Computed values

Q: What does r²SCAN give for CsRb3Gd4O8 (space group R-3m, No. 166)?
A: The formation energy per atom is -2.8 eV atom⁻¹.

Q: What does r²SCAN give for Ti5Pt (space group C2/m, No. 12)?
A: The formation energy per atom is -0.4 eV atom⁻¹.

Task: estimate the BLYP result for ordered Mg0.8Hg0.2Te (space group R-3m, No. 166) (remark: doubtful: it includes the strain energy of another functional's geometry).
Answer: formation energy per atom -0.7 eV atom⁻¹

Q: What does r²SCAN give for Fr4CaP2 (space group R-3m, No. 166)?
A: The formation energy per atom is -0.3 eV atom⁻¹.

Task: estimate the BLYP result for Mg4ScSe5 (space group I4/mmm, No. 139) (remark: doubtful: it includes the strain energy of another functional's geometry).
Answer: formation energy per atom -1.4 eV atom⁻¹

Task: estimate the PBEsol result for FeMn2S4 (space group C2/m).
Answer: formation energy per atom -0.7 eV atom⁻¹

Task: estimate the MS1 result for Co2VSi2 (space group I4/mmm, No. 139).
Answer: formation energy per atom -0.3 eV atom⁻¹

Task: estimate the vdW-DF result for IrCo2Cu2Al (space group Imm2, No. 44) (remark: doubtful: it includes the strain energy of another functional's geometry).
Answer: formation energy per atom 0.0 eV atom⁻¹